Q: What does r2SCAN ΔSCF on r2SCAN+rVV10 geometries give for a surface Ta atom (bonded to 10 Ta, and to C of the adsorbate; level with the adsorbate-free surface's top heavy atom) beside the adsorbed product of the step GaMe3 → GaMe2* + Me* on pristine tantalum (110) substrate (surface coverage 0.81 nm⁻²) (remark: its lab check passed, but had no case like this; the product may have lower forms)?
A: The core-level Ta 4f7/2 binding energy (from the Fermi level, calibrated to one measured line) is 22.06 eV, the core-level Ta 4f7/2 binding-energy shift (relative to the substrate's own line) is 0.49 eV, the initial-state part of the Ta 4f7/2 shift (relative to the substrate's own line) is 0.60 eV and the final-state (screening) part of the Ta 4f7/2 shift (relative to the substrate's own line) is -0.11 eV.

Q: What does PBEsol ΔSCF on r2SCAN+rVV10 geometries give for a surface Ta atom (bonded to 5 N, and to N of the adsorbate; 0.5 Å below the adsorbate-free surface's top heavy atom; one of 2 alike) beside intact adsorbed Sn(NMe2)4 on distorted cubic TaN(100) without adsorbates (surface coverage 0.65 nm⁻²) (remark: its lab check passed, but had no case like this; the thin slab distorts; the surface is metastable, as it has a lower form; the slab is probably too thin, so it may be 0.4 eV off; its calibration, in a metal, may not carry over; at best metastable, as a reacted form is lower)?
A: The core-level Ta 4f7/2 binding energy (from the Fermi level, calibrated to one measured line) is 23.71 eV.